First-principles data

r2SCAN+U shifted to the HSE06 gap run on MnTa2O6 (P-31m) finished: refractive index at long wavelengths = 2.12, electronic permittivity = 4.52, refractive index at 589 nm = 2.18, birefringence at long wavelengths = 0.152, birefringence at 589 nm = 0.161, Abbe number = 27; vs observed: MnTa2O6 (manganotantalite, Pbcn): size of the birefringence = 0.15 (single crystal, at 589 nm)
r²SCAN run on Ca2RhSn8 (P4/mmm) finished: formation energy = -0.34 eV per atom
r2SCAN+rVV10 shifted to the HSE06 gap run on Bi2O2(C4O4) (#12) finished: onset of direct absorption at 1 per μm = 4.00 eV, theoretical onset above band gap = 0.60 eV, onset of direct absorption at 10 per μm = 4.60 eV, direct absorption at 589 nm = 0.00 per μm, efficiency of an ideal solar cell 0.5 μm thick by direct absorption = 0.0 %
r²SCAN run on MgRuZn6 (#12) finished: mean Bader charge (Mg) = 1.58 e, mean Bader charge (Ru) = -0.98 e, mean Bader charge (Zn) = -0.10 e
r2SCAN+U run on Ni5(SeO3)4Br2 (#2) finished: elastic constant (C45) = 3.1 GPa, elastic constant (C46) = 0.6 GPa, elastic constant (C56) = 2.5 GPa
r²SCAN run on Zr2CoH5 (#130) finished: quadrupole coupling size (Co) = 0.897 MHz, highest NQR line (Co) = 0.192 MHz
r2SCAN+rVV10 run on CdGaBrCl4 (#12) finished: hole mass (along b) = 0.79 m_e, hole mass (along a) = 6.1 m_e
r²SCAN run on Ru4Al3Ge (#47) finished: mean interband ε2 from 800 to 2500 nm = 4.8
r²SCAN run on Ti10ZnSb5 (#97) finished: interband ε2 (0.5 eV) = 56, interband ε2 (0.75 eV) = 48, interband ε2 (1 eV) = 34, interband ε2 (1.25 eV) = 27, interband ε2 (1.5 eV) = 23, interband ε2 (2 eV) = 14
r²SCAN run on Y4AuS2 (#63) finished: bulk modulus = 82 GPa
r²SCAN run on Y6C2PS3 (#12) finished: bulk modulus = 103 GPa
r²SCAN run on BaSr2RhO6 (#14) finished: mean spins with what they induce (Rh) = 3 μB
r²SCAN run on RhSbSe (#198) finished: gap slope with pressure = 9.2 meV/GPa, theoretical gap slope with log volume = -1.12 eV, theoretical least direct gap slope with log volume = -0.98 eV, hydrostatic bulk modulus = 123 GPa
r²SCAN run on Li2PbCeSe4 (#10) finished: electron effective mass = 20.00 electron masses
r²SCAN run on Zr2ON2 (#139) finished: electrons per atom (filled shells, Zr 4d) = 2.0, band centre from the valence band top (filled shells, Zr 4d) = -3.08 eV, electrons per atom (filled shells, O 2p) = 4.9, band centre from the valence band top (filled shells, O 2p) = -3.11 eV, electrons per atom (filled shells, N 2p) = 4.2, band centre from the valence band top (filled shells, N 2p) = -2.30 eV
r²SCAN run on AgGaAl (P3m1) finished: volume = 16.7 Å³ per atom
r²SCAN run on Ca3Ni2Ge8 (#65) finished: width of hyperbolic range = 0.00 eV, mean interband ε2 from 800 to 2500 nm = 28
r²SCAN run on EuNbO4 (europium orthoniobate) (#88) finished: energy above hull = 0.0 meV/atom, cohesive energy = 6.48 eV/atom, density = 6.64 g/cm³
r²SCAN run on Ni9IrZn2 (P4/mmm) finished: mean Bader charge (Ni) = -0.01 e, mean Bader charge (Ir) = -0.50 e, mean Bader charge (Zn) = 0.31 e
r²SCAN run on Zr4AlSnN2 (P-6m2) finished: states at the Fermi level = 0.38 per eV per atom
r2SCAN+rVV10 run on CdZnSe2 (#31) finished: shear modulus = 20.1 GPa, Young's modulus = 54.3 GPa, Poisson ratio = 0.35, density = 5.52 g/cm³, hydrostatic bulk modulus = 59.5 GPa, universal anisotropy index = 0.20
r2SCAN+rVV10 run on RbAgAu2S2 (C2/m) finished: bulk over shear modulus = 2.25, longitudinal sound speed = 2.17 km/s, transverse sound speed = 1.15 km/s, mean sound speed = 1.28 km/s, Debye temperature = 128 K, minimum lattice thermal conductivity = 0.28 W/(m K)
r2SCAN+rVV10 run on Y3HfSb5 (#193) finished: states at the Fermi level = 0.38 per eV per atom
r²SCAN run on C40 titanium disilicide (#180) finished: states at the Fermi level per eV per atom of its element (Ti 3d) = 0.78, states at the Fermi level per eV per atom of its element (Si 3p) = 0.14